First-principles data

| Crystal | Functional | Remark | ΔE_rxn (species adsorbed separately) [eV] |
|---|---|---|---|
| the reaction CH3C(C)C(C)CH2* → CH2C(C)C(C)CH2* + H* on Ru(10-15) | optB88-vdW//rev-vdW-DF2 | not checked against measurements | -0.09 |